First-principles data

| Compound | Space group | System | Method | Result |
|---|---|---|---|---|
| RbKS | Pnma, No. 62 | P substituting for S (P_S), growth conditions most conducive to defect formation | r2SCAN+rVV10 with HSE06 band edges | formation energy with Fermi level in mid gap 0.86 eV |
| UAu2Al | Pnma, No. 62 | (0 1 0)-oriented surface, a half-occupied layer of UAl termination above Au | r²SCAN | work function 3.39 eV |